Calculated properties

compound, space group, functional, calculated band gap E_g [eV]
PbSn2S2Se, Cmc21, HSE06, 1.2